Calculated properties

Task: estimate the DFT-r2SCAN result for CsAgFeF₆ (C2/c, #15).
Answer: density 4.44 g/cm³, energy above competing phases -1 meV/atom and cohesive energy 3.83 eV/atom

Task: estimate the r²SCAN+U result for NiFe₄Ti₃O₁₂ (P1, #1) (remark: the magnetic order is undecided).
Answer: net magnetic moment 0.00 μB/atom

Task: estimate the DFT-PBE result for CsGaS₂-mC16.
Answer: net magnetic moment 0.00 μB/atom

Q: What does DFT-HSE06 give for NaLi₂VO₄ (Pmn2₁, #31)?
A: The computed least direct gap is 5.79 eV.